r2SCAN+rVV10 and r2SCAN predicts that SbSe$_{2}$ [C2/m, monoclinic] has a strongest Raman line of 216 cm-1, a strongest Raman line percent of area of 54, a strongest Raman line efficiency of 21000 ×10⁻⁹ per cm per sr, a total Raman efficiency of 39000 ×10⁻⁹ per cm per sr and a mean electronic permittivity of 12.00.
DFT (r2SCAN) predicts that the barium magnesium oxide BaMgO$_{2}$ [P4/nmm, tetragonal] has a strongest Raman line of 159 cm-1, a strongest Raman line percent of area of 38, a strongest Raman line efficiency of 54 ×10⁻⁹ per cm per sr, a total Raman efficiency of 140 ×10⁻⁹ per cm per sr and a mean electronic permittivity of 3.69.
DFT (r2SCAN) gives Ca2Nb2O7 [Cmc21] a strongest Raman line of 226 cm-1, a strongest Raman line percent of area of 11, a strongest Raman line efficiency of 210 ×10⁻⁹ per cm per sr, a total Raman efficiency of 2000 ×10⁻⁹ per cm per sr and a mean electronic permittivity of 4.38.
DFT (r2SCAN) predicts that double perovskite TaAlCa$_{2}$O$_{6}$ has a strongest Raman line of 851 cm-1, a strongest Raman line percent of area of 37, a strongest Raman line efficiency of 120 ×10⁻⁹ per cm per sr, a total Raman efficiency of 340 ×10⁻⁹ per cm per sr and a mean electronic permittivity of 4.00.
DFT (r2SCAN) gives CdSiN$_{2}$ [Pna2$_{1}$, orthorhombic] a strongest Raman line of 576 cm-1, a strongest Raman line percent of area of 37, a strongest Raman line efficiency of 66 ×10⁻⁹ per cm per sr, a total Raman efficiency of 180 ×10⁻⁹ per cm per sr and a mean electronic permittivity of 5.25.
r2SCAN+rVV10 and r2SCAN gives MgBa$_{2}$SbAs [Cmc2$_{1}$, orthorhombic] a strongest Raman line of 70 cm-1, a strongest Raman line percent of area of 21, a strongest Raman line efficiency of 940 ×10⁻⁹ per cm per sr, a total Raman efficiency of 4400 ×10⁻⁹ per cm per sr and a mean electronic permittivity of 8.43.
r2SCAN+rVV10 and r2SCAN gives hexagonal GaTe [P63/mmc] a strongest Raman line of 103 cm-1, a strongest Raman line percent of area of 94, a strongest Raman line efficiency of 9500 ×10⁻⁹ per cm per sr, a total Raman efficiency of 10000 ×10⁻⁹ per cm per sr and a mean electronic permittivity of 8.43. Experiment gives GaTe (C2/m) an electronic permittivity of 6.2.
DFT (r2SCAN) gives CaTiSi2O7 [C2] a strongest Raman line of 949 cm-1, a strongest Raman line percent of area of 11, a strongest Raman line efficiency of 39 ×10⁻⁹ per cm per sr, a total Raman efficiency of 350 ×10⁻⁹ per cm per sr and a mean electronic permittivity of 3.63.